Within LDA, hexagonal Ga4Sr3BaSi4 (P-6m2, hexagonal) is found to have an electronic density of states near the Fermi level (within about 0.4 eV) of 0.391 states/eV per atom.